crystal, system, method, remark, result
non-crystalline Hf2Si2O5N2, "reaction Si-O + H2 → Si-H + H-O of one molecule with one Si-O bond, at one 1.66 Å bond picked as typical, with the attacked Si bonded to 2 O and 2 N, and the leaving O to 1 Si and 2 Hf at angles of 92° and 97° to the bond, at the transition state", r2SCAN+rVV10, a learned potential made the glass; other bonds change too; the highest of 2 saddles, imaginary frequency (rest of the glass fixed) 282 cm^-1; separation between the Si under attack and the departing O 1.76 Å; Si–H distance (attacked atom to the molecule's attacking atom) 2.15 Å; d(H_attacking–H_transferred) 1.22 Å; leaving O–transferred H separation 1.06 Å
"hydroxylated monoclinic HfO2(001), with 7.6 bridging OH per nm²", "reaction O-H* + SiH3(NiPr2) → O-SiH3* + HNiPr2 (first ligand exchange), 1.06 nm² cell", HSE06-D3(BJ)//r2SCAN+rVV10, not checked against measurements, "reactant adsorption energy (negative if bound) -1.26 eV; reaction energy ΔE at the best site sampled, with reactants and products at infinite separation -0.98 eV"
β-Si3N4(0001) with 6.0 NH2 and 6.0 NH per nm², "band of the rock of NH2 bonded to Si (the lower in wavenumber of 2 such; one mode per cell) at the reacting site after the step N-MoF5* + N2H4 → N-MoF4(NHNH2)* + HF (earlier: MoF6 binds at N-H and loses F as HF; one surface proton had also moved), 1.5 nm² cell", rev-vdW-DF2, not checked against measurements; the product may have lower forms, out-of-plane IR intensity per cell 1.1 km/mol
diamond-cubic germanium, "defect pair of a S substitutional and a B substitutional, at the measured lattice, charge 0, spin 1/2, about Cs symmetry, nucleus: Ge with 3 Ge at 2.42 to 2.43 Å, with the most spin", PBEsol on HSE06 geometries, -, spin-up minus spin-down electron count in the atom's Voronoi cell 0.286 electrons
TS of the protolysis TaBr2F3(g) + HF(g) → TaBrF4(g) + HBr(g), reaction path with spin multiplicity 1, ωB97X-D3(BJ), -, magnitude of ν_imag 675 cm^-1; total Hirshfeld charge of the reactant 1 fragment 0.03 e
bare Cu(100) surface, "band of the rock of CH3 bonded to N (mixed with the antisymmetric N-C stretch of CH3 bonded to N; the 4th highest in wavenumber of 4 such; one mode per cell) at the reacting site after the step SiMe3(NMe2) → SiMe3* + NMe2*, A_cell = 1.0 nm²", PBEsol, such values missed their lab check in r2SCAN+rVV10; the product may have lower forms, harmonic vibrational wavenumber ν̃ 999 cm^-1
amorphous In-Ga-Zn oxide (In:Ga:Zn = 2:1:3), nearest metal to an H on metal at an O vacancy holding two H (charge +2), r2SCAN ΔSCF, not checked against measurements; a learned potential made the glass; some sites include a lasting rearrangement of the glass, In 3d ΔBE spread (1σ over the 4 selected sites that are In) 0.14 eV
"Ga dangling bond (backed by three N) after H addition, near the Si3N4/GaN(1-100) interface", "z = 0.6 Å into GaN, with z = 0 at interface 1", r²SCAN, one site in one model; this method missed its lab check, "length of the Ga-H bond, charge 0 1.530 Å; harmonic ν(Ga-H) at charge state 0 2063 cm^-1; anharmonic Ga-H stretch LVM frequency, charge state 0 2002 cm^-1; harmonic Ga-D stretch wavenumber at charge state 0 1470 cm^-1; Ga-D stretch frequency including anharmonicity, defect charge 0 1439 cm^-1"